DFT results

Pm2O3 in Ia-3 by G0W0 from r2SCAN (remark: 4f levels left out) => minimum direct gap from r²SCAN-based G₀W₀ 5.65 eV, lowest direct bandgap relative to the fundamental bandgap (one-shot GW from r2SCAN) 0.04 eV